Calculated properties

single interstitial Ta atom in a-SiO2, q = 0, mean over supercells
functional: r2SCAN meta-GGA
remark: not checked against measurements; a learned potential made the glass; a lower path may be missing
barrier to migrate 10 Å from its lowest site: 3.71 eV

single La impurity atom in densified SiO2 glass, q = +1, mean over supercells
functional: r2SCAN meta-GGA
remark: not checked against measurements; the glass is a bond-switching model
barrier to migrate 10 Å from its lowest site: 3.20 eV

single interstitial Au atom in a-La2O3, q = +1, mean over supercells
functional: r2SCAN+rVV10 on r2SCAN geometries
remark: not checked against measurements; a learned potential made the glass
barrier to migrate 10 Å from its lowest site: 2.81 eV

an extra Rh atom in amorphous GeO2, charge 0, mean over cells
functional: r2SCAN+rVV10 on r2SCAN geometries
remark: not checked against measurements; a learned potential made the glass
barrier to migrate 10 Å from its lowest site: 1.65 eV

single interstitial Ru atom in a-Ge2As3Se5, q = 0, mean over supercells
functional: r2SCAN meta-GGA
remark: not checked against measurements; a learned potential made the glass; the guest binds to a flaw of the glass in some cells; the glass settles at the lowest site, which raises the barrier; a lower path may be missing
barrier to migrate 10 Å from its lowest site: 2.27 eV

single interstitial Ir atom in a-SnO2, q = -1, mean over supercells
functional: r2SCAN+rVV10 on r2SCAN geometries
remark: not checked against measurements; a learned potential made the glass; charge or spin leaves the guest in some cells; a saddle is unconfirmed; a lower path may be missing
barrier to migrate 10 Å from its lowest site: 3.93 eV

an extra Rh atom in amorphous SiOₓ with x = 1.75, charge +1, mean over cells
functional: DD-PBE0 on r2SCAN geometries
remark: not checked against measurements; the glass is a bond-switching model; an electronic state is unsure
barrier to migrate 10 Å from its lowest site: 2.72 eV

single interstitial La atom in a-Zr2Al2O7, q = +3, mean over supercells
functional: r2SCAN meta-GGA
remark: not checked against measurements; a learned potential made the glass; a lower path may be missing
barrier to migrate 10 Å from its lowest site: 6.06 eV

added tin atom in amorphous silicon oxycarbide with 9% C and no H, q = 0, mean over supercells
functional: r2SCAN+rVV10 on r2SCAN geometries
remark: not checked against measurements; the glass is a bond-switching model; a lower path may be missing
barrier to migrate 10 Å from its lowest site: 3.25 eV

an extra Co atom in amorphous GeO2, charge +2, mean over cells
functional: HSE06 on r2SCAN geometries
remark: not checked against measurements; a learned potential made the glass
barrier to migrate 10 Å from its lowest site: 1.37 eV

an extra Rh atom in amorphous GeS2, charge +1, mean over cells
functional: HSE06 on r2SCAN geometries
remark: not checked against measurements; a learned potential made the glass; the guest binds to a flaw of the glass in some cells; the glass settles at the lowest site, which raises the barrier
barrier to migrate 10 Å from its lowest site: 2.29 eV

an extra Ge atom in amorphous InGaZnO4, charge +4, mean over cells
functional: r2SCAN+rVV10 on r2SCAN geometries
remark: not checked against measurements; a learned potential made the glass; a lower path may be missing; charge or spin leaves the guest in some cells
barrier to migrate 10 Å from its lowest site: 4.04 eV

one Ge interstitial in hydrogenated amorphous silicon carbide, a-SiC:H, at 42% H, q = 0, mean over supercells
functional: r2SCAN+rVV10 on r2SCAN geometries
remark: not checked against measurements; the glass is a bond-switching model; an electronic state is unsure
barrier to migrate 10 Å from its lowest site: 3.30 eV

interstitial Ir impurity in hydrogenated silicon carbonitride dielectric (amorphous SiCN:H, [H] = 21 at.%), q = 0, mean over supercells
functional: r2SCAN+rVV10 on r2SCAN geometries
remark: not checked against measurements; the glass is a bond-switching model; charge or spin leaves the guest in some cells; the guest binds to a flaw of the glass in some cells; the glass settles at the lowest site, which raises the barrier; a lower path may be missing
barrier to migrate 10 Å from its lowest site: 5.16 eV

extra Sb atom in organosilicate glass (SiCOH) with one methyl group to three Si, q = 0, mean over supercells
functional: DD-PBE0 on r2SCAN geometries
remark: not checked against measurements; the glass is a bond-switching model
barrier to migrate 10 Å from its lowest site: 2.30 eV

single interstitial Ge atom in a-Ta2O5, q = +4, mean over supercells
functional: DD-PBE0 on r2SCAN geometries
remark: not checked against measurements; a learned potential made the glass; a lower path may be missing
barrier to migrate 10 Å from its lowest site: 2.87 eV